DFT results

| compound | symmetry | system | functional | remark | result | measured |
|---|---|---|---|---|---|---|
| Ga₆Co₅Mn | Immm | - | PET-OMat-S (machine-learned potential) | - | volume per atom 12.3 Å³ per atom | - |
| CuMnTi₄ | P4/mmm | - | PBEsol | - | a-axis length 2.949 Å; unit cell dimension c 9.942 Å; crystallographic density Dx 5.954 g/cc; average nearest-neighbor distance 2.603 Å | - |
| GaCo₃Fe₂ | C2/m | - | BLYP | doubtful: it includes the strain energy of another functional's geometry | formation energy from the elements 0.01 eV atom⁻¹ | - |
| HgAsN | P3m1 | - | r2SCAN | - | theoretical VBM–CBM gap 0.00 eV | - |
| Zr3NbSb2As2 | P-6m2 | - | SevenNet-0 (machine-learned potential) | without LO-TO splitting | highest Γ-point phonon frequency 216 cm^-1 | - |
| Ag₂SrSiS₃Se | P1 | - | r2SCAN | - | directionally averaged hole effective mass (harmonic mean) 0.406 m0 | - |
| Al₂V₃ | P4/mbm | at 10 GPa | MACE-MPA-0 (machine-learned potential) | - | volume per atom 13.7 Å³ per atom | - |
| Sn₂TiTe₆ | R3̄ | R3̄ chemical order, 33% hetero-pairs | MS-B86bl | doubtful: it includes the strain energy of another functional's geometry | formation energy from the elements -0.27 eV atom⁻¹ | - |
| Cd₆BeTe₇ | R3 | - | r2SCAN | - | volume per atom 33.1 Å³ per atom | - |
| AlMnSbS | R3m | - | LDA | not the ground state; doubtful: it includes the strain energy of another functional's geometry | formation energy from the elements -0.09 eV atom⁻¹ | - |
| In₃Ag₁₂Fe | P4/mmm | - | PBEsol | - | density of electronic states g(E) within roughly 0.4 eV on either side of the Fermi level 0.472 states/eV per atom; spin polarization near the Fermi level -39.65 %; largest on-site spin moment 3.033 μB | - |
| Al₂Ir₂FeMnHf₂ | P4̄m2 | - | rVV10 | - | frequency of the lowest Γ-point optical mode (negative values denote imaginary frequencies) 98.27 cm^-1 | - |
| antimonselite (Sb₂Se₃) | - | shear strain of +4.5% between the [001] and [010] directions | r2SCAN+D3(BJ) | - | theoretical minimum direct energy gap 1.115 eV | unstrained Sb2Se3 (orthorhombic, Pnma): smallest direct gap = 1.17 eV (298 K) |
| Rb₂SCl₄ | I4/mmm | - | PBEsol | doubtful: two programs disagree under PBEsol | directionally averaged hole effective mass (harmonic mean) 7.181 m0 | - |
| NiCo₄ | Immm | +1.6% (100) biaxial strain, out-of-plane dimension fixed | PBEsol+DMFT | - | largest persistent d-electron local moment in the paramagnet 1.013 μB; instantaneous d-shell moment (maximum over sites) 1.686 μB; quasiparticle mass enhancement 1/Z 2.606 | - |
| ordered Mg₀.₅Cd₀.₅Co | P4/mmm | - | PBEsol | not the ground state | formation energy from the elements 0.28 eV atom⁻¹ | - |
| Au₂Cu₂AgCo₃ | R3m | - | r2SCAN | - | theoretical VBM–CBM gap 0.00 eV | - |
| Ga₂In₂ScN₅ | Immm | - | SevenNet-0 (machine-learned potential) | - | volume per atom 11.5 Å³ per atom | - |
| SnSi4C3Ge2 | Imm2 | +0.5% biaxial strain in the (100) plane | GFN1-xTB (tight binding) | - | volume per atom 16.5 Å³ per atom | - |
| ordered BaZn₃.₅Cd₀.₅ | P4̄m2 | - | PBEsol | - | volume per atom 21.9 Å³ per atom | - |
| CaZnSn4 | Immm | - | r2SCAN | - | volume per atom 26.1 Å³ per atom | - |
| Al₂Pt₂La | P4/nmm | - | SevenNet-0 (machine-learned potential) | - | frequency of the lowest Γ-point optical mode (negative values denote imaginary frequencies) 35.21 cm^-1 | - |
| In₃S₄ | Cmmm | -2% strain applied along the [010] axis | BEEF-vdW | doubtful | E(ε) − E(0) 2.553 meV per atom | - |
| RbCuCrTe2 | I-4m2 | - | PBEsol+DMFT | - | largest persistent d-electron local moment in the paramagnet 4.139 μB; instantaneous d-shell moment (maximum over sites) 4.258 μB | - |
| Re₇Nb₂ | P3̄m1 | - | TM | - | theoretical VBM–CBM gap 0.00 eV | - |
| C8H8O2Te2 | P-1 | at 3 GPa | LDA | - | density of electronic states g(E) within roughly 0.4 eV on either side of the Fermi level 0.090 states/eV per atom | - |
| HfZr2TiO8 | I4/mmm | - | evGW0@r2SCAN | - | strong-absorption edge at α = 10 × 10⁴ cm⁻¹ 4.240 eV; optical reflectivity at a wavelength of 589 nm 16.15 %; RI at 589 nm 2.344; optical extinction coefficient at a wavelength of 589 nm 0.000; RI at 193 nm 2.911; optical extinction coefficient at a wavelength of 193 nm 0.907 | - |
| C₆H₁₀N₄O | P1̄ | at 1 GPa | rVV10 | doubtful | directionally averaged hole effective mass (harmonic mean) 3.931 m0 | - |
| NiCo₂Fe₅ | R3m | (0001) in-plane biaxial strain of +3.6% | r2SCAN | - | density of electronic states g(E) within roughly 0.2 eV on either side of the Fermi level 0.678 states/eV per atom; spin polarization near the Fermi level -58.35 %; largest on-site spin moment 3.066 μB; E(ε) − E(0) 34.91 meV per atom; mean in-plane stress σ∥ (positive = tensile) 12.95 GPa | - |
| Ba2HfOS3 | Immm | - | SevenNet-0 (machine-learned potential) | - | volume per atom 24.4 Å³ per atom | - |
| WSc₆O₁₂ | R3̄ | at 4.5 GPa | LAK | - | directionally averaged hole effective mass (harmonic mean) 1.223 m0 | - |
| Co₃FeSi₂ | C2/m | C2/m chemical order, 47% hetero-pairs | PBEsol | - | volume per atom 10.5 Å³ per atom | - |